- Ca2HFCl2 (P-4m2, No. 115): hybrid DFT (HSE06) (remark: without LO-TO splitting) maximum zone-center phonon frequency (no LO-TO splitting) 951 1/cm
- Be2HgZn3Te6 (P3m1): DFT-PBEsol volume 27 Å3/atom